{"formula": "Bi3Zr5", "sg": "P63/mcm", "xc": "r2SCAN meta-GGA", "Fermi-level DOS including spin-orbit effects [per eV per atom]": 0.58}